First-principles data

## CdCu₂Se₃SnTe (Cm), ε_biax = -1.5% in the (010) plane, all other strains zero
r2SCAN0 results
theoretical band gap E_g: 1.5 eV

## CV₂ (P3̄m1)
HSEsol results
density of states N(E) averaged over approximately E_F ± 0.4 eV: 0.335 states/eV per atom

## F₃Li₃MoO₃ (R3), +2% biaxial strain parallel to (0001)
DFT (r2SCAN) results
softest optical mode frequency at q = 0 (negative if unstable): 154.5 cm^-1
relative permittivity ε_r (electronic contribution, averaged over directions): 2.803
n_avg (long-wavelength limit, mean over directions): 1.674
linear birefringence (e-ray index minus o-ray index): -0.131

## LuTiN2 (R-3m)
HSE03 results
mean atomic volume: 11 A^3/atom

## ZrMoSe3Te (P3m1), at 2 GPa
r2SCAN+rVV10 results
unit cell dimension a: 3.478 Å
unit-cell parameter c: 13.11 Å
density: 6.669 g cm⁻³
average distance from each atom to its closest neighbor: 2.638 Å
shortest Mo–neighbor distance in the first coordination shell: 2.565 Å
distance from Mo to its farthest first-shell neighbor: 2.567 Å

## CdSc2ZrO (P4/mmm), on the lattice of MgSc2ZrO
DFT (r2SCAN) results
remark: without LO-TO splitting
highest optical phonon frequency at Γ: 457 cm^-1

## AlMgPt₂ (P4/mmm), at the lattice parameters of MgAu₂Al
DFT (r2SCAN) results
average distance from each atom to its closest neighbor: 2.785 Å
Pt-site bond length averaged over the 8 nearest neighbours: 2.785 Å

## F₆K₂LuNa (I4/m)
DFT (PBEsol) results
electron band mass: 0.54 m_e